DFT results

1. FePd$_3$Cu (100) surface (Cmcm), 5.8 Å slab: DFT (LDA) electron work function 5.06 eV
2. Fe$_4$CoAl$_2$ (0001) surface (R-3m), 11.5 Å slab: hybrid DFT (HSE06) (remark: doubtful) electron work function 3.95 eV
3. MnRhNiAl (110) surface (F-43m), 4.1 Å slab: DFT-PBEsol electron work function 4.63 eV
4. NiCu$_5$Al$_6$ (010) surface (Cmmm), 12.3 Å slab: DFT-PBEsol (remark: doubtful: the k-mesh, or the interpolation on it, may be too coarse) electron work function 4.62 eV